{"formula": "Mn5GeO12", "sg": "Cmmm", "xc": "r²SCAN", "net magnetic moment μ [μ_B/atom]": 0.0}
{"formula": "V2Cu3Ag3Te8", "sg": "R3m", "xc": "HSE", "calculated direct band gap [eV]": 1.26}
{"formula": "Sn3Ca2O8", "sg": "R-3m", "xc": "r2SCAN+rVV10", "crystallographic density D_x [g/cc]": 5.23, "decomposition energy ΔE_d (compound minus competing phases) [meV/atom]": 43, "atomization energy per atom [eV per atom]": 5.28}
{"formula": "Ni4NaO5", "sg": "C2/m", "xc": "r²SCAN", "crystallographic density D_x [g/cc]": 6.10, "decomposition energy ΔE_d (compound minus competing phases) [meV/atom]": 31, "atomization energy per atom [eV per atom]": 4.62, "DOS at E_F [per eV per atom]": 0.45}
{"formula": "Sn3Lu", "sg": "Cmcm", "xc": "r²SCAN", "net magnetic moment μ [μ_B/atom]": 0.0}
{"formula": "SnBaGe", "sg": "Pnma", "xc": "r²SCAN", "volume per atom [A^3/atom]": 34}
{"formula": "CuTcSc2", "sg": "Fm-3m", "xc": "GGA-PBEsol", "300 K resistivity of 8-nm-wide square nanowires calculated with spin-orbit interaction [μΩ·cm]": 24.0}
{"formula": "V2TaS6", "sg": "P2_1/m", "xc": "r2SCAN+rVV10", "net magnetic moment μ [μ_B/atom]": 0.3}
{"formula": "phenakite-type Be2GeO4", "xc": "r²SCAN", "volume per atom [A^3/atom]": 9}
{"formula": "CaWN2", "sg": "P21/m", "xc": "r²SCAN", "calculated E_gap [eV]": 0.0}
{"formula": "GaLaLi2S4", "sg": "I-42m", "case": "(110) facet", "xc": "r²SCAN", "surface energy per unit area [J/m^2]": 0.6}
{"formula": "Cu3H2", "sg": "R-3c", "xc": "r²SCAN", "volume per atom [A^3/atom]": 8}